AlN (aluminium nitride), substitutional As impurity at the Al site, charge -3, spin 1/2, about C1 symmetry, nucleus: N with 4 Al at 1.86 to 1.94 Å, 3.17 Å from the atom with the most spin
functional: PBEsol on HSE06 geometries
remark: this charge is never the stable one
a_iso(¹⁴N): 18.8 MHz
dipolar hyperfine coupling T of ¹⁴N (A∥ = A_iso + 2T): 1.74 MHz
¹⁴N NQCC: -0.18 MHz
Voronoi spin population of the atom: 0.047 electrons

graphene with an adsorbed Re_3 cluster, lowest in energy among the heaped or upright isomers
functional: r²SCAN+rVV10
shortest Re-Re internuclear distance in the cluster: 2.23 Å
d_min(C_surf): 2.18 Å
cluster charge by Bader (QTAIM) partitioning: 0.84 e
net Hirshfeld spin moment of the cluster: 2.8 μB
cluster–substrate binding energy excluding the relaxation of the detached cluster (positive = bound): 2.66 eV

bare TiN (100) substrate, Si atom (bonded to C and 3 Cl, and to N of the surface) of intact adsorbed Si(nPr)Cl3, surface concentration Γ = 0.86 nm⁻²
functional: r²SCAN+rVV10
remark: at best metastable, as a reacted form is lower; a bond of the surface opens
Si–C bond length: 1.89 Å
shortest Si–Cl bond length: 2.12 Å
length of the longest silicon–chlorine bond: 2.39 Å
Si–N(surf) bond length: 1.73 Å
vertical offset Δz from the highest non-H atom of the pre-adsorption surface: 2.3 Å

T-phase (P42/nmc) ZrO₂ (101) film with 5 layers of metal ions and vacuum on both sides, indexed using lattice constants 3.6 × 3.6 × 5.2 Å, double-sided O adsorption as peroxo species, +1 O per face per lateral cell of 45 Å²
functional: r²SCAN+rVV10
remark: not checked against measurements; the k-mesh can miss a band edge
ionisation energy (mean of both faces): 6.80 eV
mean electron affinity of the two faces: 3.54 eV
calculated electronic band gap (counting any surface states): 3.3 eV

Ru (elemental ruthenium) (space group P6₃/mmc, no. 194), unsupported Ø 0.49 nm nanowire with [0001] axial orientation, made, 6 atoms/cell
functional: r²SCAN
remark: magnetic here, unlike the bulk, perhaps spuriously
electronic density of states at the Fermi energy, N(E_F): 0.813 states/(eV atom)

monoclinic hafnium(IV) oxide, pair made of an interstitial H atom and a substitutional Si impurity at the Hf site, charge +1, C1 symmetry, local vibrational mode: the highest of 6, mainly a stretch of O-H
functional: r²SCAN
proportion of the vibrational mode's kinetic energy localised on the hydrogen of the defect: 0.94
normalized kinetic energy distribution (KED) weight in the mode for a neighboring O atom 0.99 Å away from the defect's H: 0.06

amorphous mixed oxide of indium, gallium and zinc in the atomic proportions 1:1:2, Zn atom (bonded to 4 O; 2.80 Å from the defect) at an O vacancy holding two H (charge +2; as one H on metal and a hydroxyl; the missing O was bonded to 1 In, 1 Ga and 2 Zn; nearest metals In at 2.0 Å, Zn at 2.2 Å, Zn at 2.4 Å, Ga at 2.6 Å and Zn at 3.5 Å)
functional: LAK on r²SCAN geometries
remark: such values missed their lab check; a learned potential made the glass; includes a lasting rearrangement of the glass
⁶⁷Zn quadrupole coupling C_Q (eQV_zz/h): 10.1 MHz

N on O's site in amorphous InGaZnO4 of low density (5.53 g/cm³), at an O site originally bonded to Ga at 1.88 Å, Zn at 1.96 Å, Zn at 2.03 Å, Zn at 2.12 Å
functional: DD-PBE0
remark: a learned potential made the glass; not checked against measurements, and a related check on crystals missed; a single hole may be bound too weakly; one site in one model; includes a lasting rearrangement of the glass
effective electron correlation energy (U): -0.77 eV

amorphous SiOCN with 11% H (modelled as Si40O40N18C10H14), one NO molecule, at one cell's bottleneck, in a ring of 9 Si, 2 C, 4 N and 3 O atoms, centred 1.96 Å from the nearest atom of the undisturbed glass, closest contact N to H 2.33 Å
functional: r²SCAN+rVV10
remark: not checked against measurements; the glass is a bond-switching model; the search can miss sites where the gas takes an electron or reacts
gas permeation barrier, taken as the maximum insertion energy along the easiest path through the glass with respect to the free gas: 0.74 eV
activation energy for diffusion, from the most stable site to the top of the easiest path through the glass: 1.12 eV
ΔZPE (permeation barrier): 0.05 eV

cleavage of cyclo[C(CH₂CH₃)(SiCl₃)CHCHCHCH]* into (EtCp)* and SiCl₃* on the Si-terminated (011) facet of IrSi (cell edges b < a < c)
functional: r²SCAN+rVV10//rev-vdW-DF2
remark: the same calculation in rev-vdW-DF2 missed its lab check; only an estimate, as no saddle converged
E_a from the adsorbed reactant: 2.17 eV
E_TS relative to the gas-phase reactant: -0.05 eV

H-covered Ir(111) at a coverage of 1.3 H atoms/nm², starting from the clean surface, A = 0.76 nm² per surface cell
functional: r²SCAN+rVV10
Q_Bader (mean) of added H bound to 1 Ir: -0.06 e
average H–Ir distance for added H with 1 bonded Ir neighbours: 1.585 Å

a-InZnO (In:Zn = 1:1), O atom (bonded to 2 In and 2 Zn; 3.21 Å from the defect) at interstitial H (charge -1; as a hydroxyl; nearest metals Zn at 2.5 Å, Zn at 2.6 Å, Zn at 2.7 Å, In at 2.8 Å and Zn at 3.0 Å)
functional: LAK on r²SCAN geometries
remark: such values missed their lab check; a learned potential made the glass; it may ionize in a larger cell; metals trap two of the electrons, and in HSE06 such forms are almost never as stable as charge +1; includes a lasting rearrangement of the glass
oxygen-17 quadrupolar coupling C_Q: 3.51 MHz

rutile germanium(IV) oxide (space group P4₂/mnm, no. 136), substitutional N impurity at the O site, charge +2, spin 1/2, about C1 symmetry, nucleus: O with 1 N at 1.41 Å and 3 Ge at 1.98 to 2.18 Å, 1.41 Å from the atom with the most spin
functional: HSE
remark: this charge is never the stable one
local p-channel spin population (PAW-sphere projection): 0.036 electrons

amorphous mixed oxide of indium, gallium and zinc in the atomic proportions 4:2:3, O atom (bonded to 1 In and 3 Zn at 1.93 to 2.25 Å), undefected host, quenched structure no. 6
functional: LAK on r²SCAN geometries
remark: such values missed their lab check; a learned potential made the glass; the sign means little, as η is near 1
oxygen-17 quadrupolar coupling C_Q: 2.08 MHz

NiAl (nickel monoaluminide) (space group Pm3̄m, no. 221), uniaxial deformation normal to the (100) planes, Poisson effect suppressed
functional: RPBE
remark: not checked against measurements; in r2SCAN an instability sets in before the peak
ideal strength with lateral strains fixed at zero (first peak in true stress): 28.9 GPa
engineering tensile strain at peak stress: 54 %

gas-phase dissociative electron attachment e⁻ + styrene → Ph⁻ + C2H3
functional: ωB97M-V//ωB97X-D3(BJ)
remark: not checked against measurements
thermodynamic threshold energy at 0 K: 3.82 eV

otherwise clean Si(001)-2×1 with rebonded SB steps, reaction CH3* + H* → CH4(g) (recombinative desorption) at the two atoms of the upper terrace's last dimer (Ge-CH3 and Ge-H), 4.73 nm² cell
functional: r²SCAN+rVV10
remark: this method missed its lab check on barriers; a higher saddle may lie on the way; a structure isn't fully relaxed; other bonds change too; the steps were kept buckled, though a level form with spins is lower in some methods; the surface rearranged as it relaxed
reverse barrier from the adsorbed products: 1.45 eV

BaPdSi (space group P213), r2SCAN structure
functional: r²SCAN + spin-orbit coupling + Boltzmann transport with a constant mean free path
remark: the same calculation in r2SCAN missed its lab check
apparent carrier concentration from the magnitude of the mean Hall coefficient at 295 K: 0.420 ×10²² cm⁻³
Hall mobility μ_H at 295 K per nanometer of mean free path: 3.19 cm²/(V s)

amorphous mixed oxide of indium, gallium and zinc in the atomic proportions 10:1:1, In atom (bonded to 5 O at 2.02 to 2.26 Å), undefected host, quenched structure no. 4
functional: HSE06 on r²SCAN geometries
remark: such values missed their lab check, which had only other elements; a learned potential made the glass
QCC C_Q for In-115: -390 MHz

bare β-Si3N4(0001), C atom (bonded to H, N and C, and to N of the surface; one of 2 alike) of intact adsorbed pyridine, coverage 0.67 per nm²
functional: r²SCAN ΔSCF on r²SCAN+rVV10 geometries
remark: its lab check passed, but had no case like this; the surface is metastable, as it has a lower form
C 1s core-electron binding energy (CEBE) from the adsorbate-free substrate's vacuum level on a scale anchored to one measured line: 291.71 eV

gaseous Y(iPr-fmd)⁺, doublet, cation of: (N,N'-diisopropylformamidinato)yttrium
functional: ωB97X-D3(BJ)
zero-point vibrational energy: 5.918 eV

Ge:Hf₀.₅Zr₀.₅O₂, monoclinic P21/c, with Ge on 6.25% of cation sites and uncompensated V_O on 1.56% of O sites, fully relaxed, single Hf₁₅Zr₁₅Ge₂O₆₃ SQS
functional: r²SCAN
remark: not checked against measurements
shortest pseudocubic lattice parameter: 5.123 Å
b_pc (a_pc ≤ b_pc ≤ c_pc): 5.186 Å
longest pseudocubic axis: 5.327 Å

O at the asymmetric 52.2° grain boundary (3 4̄ 0)/(2 1̄1 10) (Σ75) in fcc Rh, most stable arrangement found, 1.85 solute atoms per nm²
functional: PBEsol + Landauer transport
remark: the same calculation in r2SCAN missed its lab check on pure metals' clean boundaries; the solute changed the boundary's structure
segregation-induced change in GB specific resistance: 0.049 fΩ m²
AR: 0.473 fΩ m²
electron reflection coefficient R (mean), (3 4̄ 0) side incidence: 52.5 %
electron reflection coefficient R (mean), (2 1̄1 10) side incidence: 52.0 %
ballistic Landauer conductance per unit area: 1.105 ×10¹⁵ S/m²

amorphous TiO2 with 4.1 OH per nm², reaction O-[C6H11]* + Ru(EtCp)2 → O-Ru(EtCp)* + [C6H11]EtCp (Ru(EtCp)2 = bis(ethylcyclopentadienyl)ruthenium) at a full inhibitor layer of 3-hexyne (bound by hexyne + H* → C6H11*; 2.7 per nm²), 1.46 nm² cell
functional: HSE06-D3(BJ)//r²SCAN+rVV10
remark: not checked against measurements; a higher saddle may lie on the way; an unconfirmed saddle; one patch of a glass that a learned potential made
E_TS − E(separated reactants): 2.73 eV
surface reaction barrier starting from the adsorbed state: 3.43 eV